{"compound": "Ni3Pt", "space_group": "R-3m, No. 166", "method": "BEEF-vdW", "density of states within about 0.2 eV of the Fermi energy [states/eV per atom]": 1.524, "⟨v_F⟩ [10⁵ m/s]": 2.727, "spin polarization near E_F [%]": -77.24, "largest atomic spin magnetic moment [μB]": 0.711}
{"compound": "(100) MoV2O6 surface", "space_group": "P4_2/mnm, No. 136", "system": "t_film = 9.3 Å", "method": "GGA-PBEsol", "density of states within about 0.2 eV of the Fermi energy [states/eV per atom]": 0.482, "spin polarization near E_F [%]": 27.70, "largest atomic spin magnetic moment [μB]": 0.743}
{"compound": "(11-20) Co2Ir surface", "space_group": "P-6m2, No. 187", "system": "t_film = 5.2 Å", "method": "GGA-PBEsol", "remark": "not the ground state", "density of states within about 0.2 eV of the Fermi energy [states/eV per atom]": 1.286, "spin polarization near E_F [%]": -33.99, "largest atomic spin magnetic moment [μB]": 1.902}
{"compound": "(100) PtIr2Fe surface", "space_group": "I-4m2, No. 119", "system": "t_film = 7.6 Å", "method": "GGA-PBEsol", "density of states within about 0.2 eV of the Fermi energy [states/eV per atom]": 1.142, "spin polarization near E_F [%]": -14.31, "largest atomic spin magnetic moment [μB]": 3.046}
{"compound": "RhMnTiGe", "system": "(110)-cut slab, approx. thickness 13 Å, Pb instead of the outermost Ge", "method": "GGA-PBEsol", "density of states within about 0.2 eV of the Fermi energy [states/eV per atom]": 0.597, "spin polarization near E_F [%]": -36.11, "largest atomic spin magnetic moment [μB]": 2.602}
{"compound": "(100) V3Sc2O8 surface", "space_group": "C2/m, No. 12", "system": "t_film = 5.0 Å", "method": "GGA-PBEsol", "density of states within about 0.2 eV of the Fermi energy [states/eV per atom]": 0.562, "spin polarization near E_F [%]": 92.39, "largest atomic spin magnetic moment [μB]": 1.224}
{"compound": "FeRhPdZn", "space_group": "F-43m", "system": "(110) surface, 4.2 Å film", "method": "HSE", "density of states within about 0.2 eV of the Fermi energy [states/eV per atom]": 0.339, "spin polarization near E_F [%]": -27.98, "largest atomic spin magnetic moment [μB]": 3.649}
{"compound": "(010) Mo4V surface", "space_group": "C2/m, No. 12", "system": "t_film = 8.7 Å", "method": "rMS-RPBEl", "density of states within about 0.2 eV of the Fermi energy [states/eV per atom]": 0.832}
{"compound": "(10-10) W6Ta surface", "space_group": "R-3, No. 148", "system": "t_film = 10.3 Å", "method": "r2SCAN+D3(BJ)", "density of states within about 0.2 eV of the Fermi energy [states/eV per atom]": 0.632}
{"compound": "(100) NiZnYGe2 surface", "space_group": "I-4m2, No. 119", "system": "t_film = 6.0 Å", "method": "HSE", "remark": "doubtful", "density of states within about 0.2 eV of the Fermi energy [states/eV per atom]": 0.366}
{"compound": "WNb2S5Se", "space_group": "Cm, No. 8", "system": "freestanding sheet, 1-layer slab", "method": "HSE06+D3(BJ)", "density of states within about 0.2 eV of the Fermi energy [states/eV per atom]": 0.485}
{"compound": "(10-10) V3Ag2S6Se surface", "space_group": "P-62m, No. 189", "system": "t_film = 14.1 Å", "method": "HSE", "density of states within about 0.2 eV of the Fermi energy [states/eV per atom]": 0.179}
{"compound": "(110) W3Ti surface", "space_group": "Fm-3m, No. 225", "system": "t_film = 6.7 Å", "method": "r2SCAN+SOC", "density of states within about 0.2 eV of the Fermi energy [states/eV per atom]": 0.962}
{"compound": "Ru2BaGe2", "space_group": "Fddd, No. 70", "method": "GAM", "density of states within about 0.2 eV of the Fermi energy [states/eV per atom]": 0.293}
{"compound": "LaHg2", "system": "(11-20) film, about 8 Å thick, with Ga for the outermost Hg", "method": "DFT-LDA", "density of states within about 0.2 eV of the Fermi energy [states/eV per atom]": 0.902}
{"compound": "Al3AgY4", "space_group": "P4/mmm, No. 123", "method": "GGA-PBEsol", "density of states within about 0.2 eV of the Fermi energy [states/eV per atom]": 0.611, "isotropic shear modulus μ (Hill approximation) [GPa]": 31.31, "Hill-averaged Young's modulus [GPa]": 81.57, "elastic stiffness c11 [GPa]": 87.07, "elastic stiffness c12 [GPa]": 54.69, "elastic stiffness c13 [GPa]": 63.30}